r2SCAN meta-GGA run on interstitial hydrogen near the interface between amorphous Al2O3 and the underlying amorphous SiO2, on the a-SiO2 side, 1.5 Å from interface 2, bonds: 1 O at charge +1, 1 Al at charge -1 (remark: one site in one model; its depth differs with its charge; the same calculation in HSE06 missed its lab check) finished: transition level above valence band of amorphous Al2O3 (+1/-1) = 2.84 eV